Ti2Ni2GaSb(101) surface (I-42d, no. 122), outermost layer TiSb, subsurface Ni and TiGa, from the bulk band edges by DFT-r2SCAN -> ionisation energy 4.59 eV
Rh (P63/mmc), (10-10) surface, ending in Rh over 2 Rh by DFT-r2SCAN -> surface energy σ 2.35 J m-2
Ba2SnS3F2 (Pnma), (011) surface, ending in Ba over S, from the bulk band edges by DFT-HSE06 -> ionisation energy 5.61 eV
Ag3TaTe4(111) surface (P-43m, no. 215), outermost layer Ta, subsurface 4 Te, from the bulk band edges by DFT-HSE06 -> ionisation energy 4.53 eV
Ca2SiSe4 (Pnma), Al on Si's site, in the growth that favours it most by r²SCAN+rVV10 with HSE06 band edges (remark: further charges may be stable) -> formation energy with the Fermi level at midgap 0.05 eV
CaGeO3 (I41/a, no. 88), O self-interstitial (O_i), in the growth that favours it most by r²SCAN with HSE06 band edges -> formation energy with the Fermi level at midgap 2.92 eV
Zn3SeS2 (Cc, no. 9), Zn vacancy (V_Zn), site 4a at 0.02 0.24 0.5 by r²SCAN with HSE06 band edges -> number of singly occupied orbitals in the +2 charge state 0.00, number of singly occupied orbitals in the -1 charge state 1, number of singly occupied orbitals in the -2 charge state 0.00
CsOH·3H2O (P21/c, no. 14), Sr substitutional on Cs (Sr_Cs) by r²SCAN+rVV10 with HSE06 band edges -> transition level ε(+/0) measured from the VBM 6.12 eV, donor ionization energy (+/0) 0.39 eV
Y5Mg13Cu5(021) surface (Cmcm, no. 63), outermost layer Mg, subsurface MgCu by DFT-r2SCAN -> electron work function 3.35 eV
Sr3BN3 (P4/mmm, no. 123), Sr self-interstitial (Sr_i), in the growth that favours it most by r²SCAN with HSE06 band edges (remark: further charges may be stable) -> formation energy with the Fermi level at midgap 3.83 eV
GeNb2O6 (Cc), F on O's site, site 4a at 0.06 0.08 0.29 by r²SCAN with HSE06 band edges (remark: further charges may be stable) -> zero-phonon line for hole capture in charge state 0 2.26 eV, lattice relaxation energy for hole capture by the 0 charge state 0.62 eV, average phonon energy ⟨ħω⟩ for hole trapping at a defect of charge 0 82 meV, lower bound to the Huang-Rhys S factor for hole capture at a centre in charge state 0 7.5, classical barrier ΔE_b for non-radiative hole capture in the 0 charge state 1.10 eV, emission peak energy for radiative hole capture in charge state 0 1.65 eV
InAl4Sb5 (Imm2, no. 44), Pm substitutional on In (Pm_In) by r²SCAN+rVV10 with HSE06 band edges (remark: 4f levels left out) -> acceptor ionization energy (0/-) 1.46 eV, transition level ε(0/-) measured down from the CBM 0.14 eV
AgFe2Mo3O12(100) surface (P-1, no. 2), outermost layer O, subsurface O and Ag by r²SCAN+U -> surface relaxation Δz of the outer O atoms (relative to the slab center, outward positive) -0.07 Å
CaV2O6 (C2/m), V on Ca's site by r²SCAN with HSE06 band edges -> free-to-bound emission linewidth at 300 K (electron capture in charge state +2) 0.49 eV
Nb0.5V0.5As2 (C2/m, no. 12), chemically disordered alloy by DFT-r2SCAN -> V/N 17.2 Å³/atom
CuSc0.5Ga0.5O2 (R-3m), random alloy by DFT-r2SCAN -> mean nearest-neighbour Sc–O distance 2.11 Å, mean nearest-neighbour Ga–O distance 2.00 Å
Cu2CdSi0.375Ge0.625S4 (Pmn21, no. 31), chemically disordered alloy by DFT-HSE06 -> computed VBM–CBM gap 1.89 eV
wurtz-stannite Cu2ZnSiS4, F substitutional on S (F_S), site 2a at 0 0.36 0.87, in the growth that favours it most by r²SCAN with HSE06 band edges -> formation energy with the Fermi level at midgap 1.87 eV
Cu2TiTe3 (C2/m), Ti vacancy by r²SCAN with HSE06 band edges -> acceptor ionization energy (0/-) 0.01 eV, transition level ε(0/-) measured down from the CBM 0.38 eV, transition level ε(-/2-) measured from the VBM 0.05 eV, transition level ε(-/2-) measured down from the CBM 0.34 eV
YSc4Zn5(110) surface (P4/mmm, no. 123), outermost layer YSc4Zn5, subsurface YSc4Zn5 by DFT-r2SCAN -> surface energy σ 1.35 J m-2
BaSiN2 (Cmce, no. 64), interstitial H atom (H_i) by DFT-HSE06 -> transition level ε(+/-) measured from the VBM 2.56 eV, transition level ε(+/-) measured down from the CBM 1.56 eV
BaCaSiS4(001) surface (P21/m, no. 11), outermost layer Ba, subsurface S, from the bulk band edges by DFT-HSE06 -> electron affinity (EA) 0.38 eV
NaDySe2 (R-3m, no. 166), N substitutional on Se (N_Se) by r²SCAN+rVV10 with HSE06 band edges (remark: further charges may be stable; 4f levels left out) -> acceptor ionization energy (0/-) 0.34 eV, transition level ε(0/-) measured down from the CBM 2.28 eV
MgHgTe2(01-18) surface (R3m, no. 160), outermost layer MgTe (out of MgHgTe2), subsurface MgHgTe2, from the bulk band edges by r²SCAN+rVV10 -> ionisation energy 5.64 eV